Cd26FeS27 (space group Fm-3m)
functional: r²SCAN
remark: doubtful: the moment doesn't fit the electron count, so bands are partly filled on this k-mesh
highest spin moment of any atom: 3.853 μ_B

Y2Sn3Sb (space group I41/amd), Vac_Y⁰ center, supercell of 24 atoms
functional: r²SCAN
N(E) within ~0.4 eV of E_F: 0.460 states/eV per atom